Task: estimate the PBEsol+D3 result for ZnMgCa2N2I2 [Cmm2].
Answer: E_form -0.99 eV/atom

Q: What does r2SCAN give for YAlO3 [R-3c]?
A: The E_form is -3.62 eV/atom.
In the lab, YAlO3 (perovskite, Pnma) shows a formation enthalpy of -1813.4 kJ/mol (298 K).

Task: estimate the PBE result for CuCo2Pd [P4mm].
Answer: E_form 0.05 eV/atom

Q: What does MS2 give for Sn2PbCaO6 [P4/mmm]?
A: The E_form is -1.95 eV/atom.

Task: estimate the SevenNet-0 (machine-learned potential) result for Sn2Rb2O3 [R-3m].
Answer: E_form -1.46 eV/atom

Q: What does PBE give for SrHfS3 [Pm-3m]?
A: The E_form is -1.77 eV/atom.

Q: What does PBE give for Hf3GeO8 [Pm-3m] (remark: doubtful: it includes the strain energy of another functional's geometry)?
A: The E_form is -2.81 eV/atom.

Task: estimate the LDA result for WSi2O6 [C222] (remark: doubtful: it includes the strain energy of another functional's geometry).
Answer: E_form -2.51 eV/atom

Q: What does MACE-MPA-0 (machine-learned potential) give for a 2D sheet of Sn2Hf2S3Se5?
A: The E_form is -0.91 eV/atom.

Task: estimate the PET-OMAD-S (machine-learned potential) result for InGaB2As4 [P4/mmm].
Answer: E_form 0.73 eV/atom

Task: estimate the PBEsol result for Ga5BP6 [Cm].
Answer: E_form -0.34 eV/atom

Q: What does PBE give for SnGeSiS6 [P2]?
A: The E_form is -0.19 eV/atom.

Q: What does PBE+D3(BJ) give for WZrS3Te [P3m1]?
A: The E_form is -0.91 eV/atom.

Q: What does PBE+D3(BJ) give for GaSb3Se2Te4 [Cm] (remark: doubtful: the cells may differ in a second way, such as a distortion that only some of them made, so their differences needn't come from the stated change)?
A: The E_form is -0.18 eV/atom.

Q: What does PBE give for Hf3TiO8 [P4/mmm]?
A: The E_form is -3.28 eV/atom.

Task: estimate the PBEsol result for Ga6Mn [Cmcm].
Answer: E_form -0.08 eV/atom

Q: What does PBE+D3(BJ) give for InAl2P2As [P3m1] (remark: doubtful: it includes the strain energy of another functional's geometry)?
A: The E_form is -0.37 eV/atom.

Q: What does PBEsol give for SnPbAg2S4 [C2/m]?
A: The E_form is -0.30 eV/atom.

Task: estimate the LDA result for TiSiN2O [Cc] (remark: doubtful: it includes the strain energy of another functional's geometry).
Answer: E_form -2.00 eV/atom

Q: What does r2SCAN give for TiSiO4 [P2] (remark: doubtful: it includes the strain energy of another functional's geometry)?
A: The E_form is -3.04 eV/atom.

Q: What does PET-MAD-S 1.6 (machine-learned potential) give for GeBi2Se4 [R-3m] (remark: doubtful: it includes the strain energy of another functional's geometry)?
A: The E_form is -0.03 eV/atom.

Q: What does PBEsol give for Pb4SSeTe2 [P3m1] (remark: doubtful: it includes the strain energy of another functional's geometry)?
A: The E_form is -0.27 eV/atom.

Task: estimate the rVV10 result for GeBi2Sb2Te7 [P-3m1].
Answer: E_form -0.16 eV/atom

Task: estimate the WC result for Pd6MoZr [Pmm2] (remark: doubtful: it includes the strain energy of another functional's geometry).
Answer: E_form -0.44 eV/atom